Simulation summary

Sn3Si5GeC3 (space group Cm) by DFT-HSE06 => atomic volume 18.1 Å3/atom
MoPt (space group P2_1/m) by SCAN => density of states within about 0.2 eV of the Fermi energy 0.782 states/eV per atom
luzonite-type In0.25Ga0.75N by DFT (LDA) => atomic volume 12.3 Å3/atom
InGa2BSb4 (space group Pm), +3% biaxial strain in the (001) plane by DFT-r2SCAN => calculated bandgap energy 0.00 eV
ordered W0.25Mo0.75S1.5Te0.5 (space group P3m1), +2.4% biaxial strain in the (0001) plane, other dimensions held by rVV10 (remark: without LO-TO splitting) => highest phonon wavenumber at q = 0 (without LO–TO splitting) 414 cm-1
ordered MgS0.5Se0.25Te0.25 (space group Cm) by DFT-PBEsol => ΔEf -1.19 eV/atom
TiIn6 (space group Fm-3m) by rMS-RPBEl => ΔEf -0.02 eV/atom
Ga4BAs5 (space group R3m), +0.5% uniaxial strain along [11-20] by DFT-r2SCAN => energy difference ΔE with respect to the unstrained lattice 0.204 meV per atom, uniaxial tensile stress (negative in compression) 0.622 GPa
ordered Ba0.75Sr0.25HfO3 (space group Amm2), +3.6% biaxial strain in the (001) plane, other dimensions held by DFT-r2SCAN (remark: doubtful; without LO-TO splitting) => highest phonon wavenumber at q = 0 (without LO–TO splitting) 760 cm-1
MgInF6 (space group Fm-3m) by PET-MAD-S 1.6 (machine-learned potential) => atomic volume 16.4 Å3/atom
ZrCoGe (space group P4/nmm) by DFT-PBEsol => density of states within about 0.2 eV of the Fermi energy 0.863 states/eV per atom, modulus of rigidity (Hill average) 90.58 GPa, E_Hill 229.9 GPa, second-order elastic constant C11 252.4 GPa, second-order elastic constant C12 134.1 GPa, second-order elastic constant C13 105.6 GPa
ordered Ga2Sb0.5As0.5Bi (space group I-4) by N12 => atomic volume 28.7 Å3/atom
LiBiOSe (space group P4/nmm), -0.75% biaxial strain in the (001) plane by r2SCAN+D3(BJ) => energy difference ΔE with respect to the unstrained lattice 1.051 meV per atom, average in-plane stress (tensile positive) -1.274 GPa
Zr2Al (space group I4/mcm), +4.5% uniaxial strain along [100] by rSCAN => density of states within about 0.2 eV of the Fermi energy 1.126 states/eV per atom
ordered LuSc0.5In0.5N2 (space group P4/mmm) by PET-MAD-S 1.6 (machine-learned potential) => bulk modulus 178 GPa
MgHg2Cl6 (space group C2/m) by r2SCAN+D3(BJ) => ΔEf -1.26 eV/atom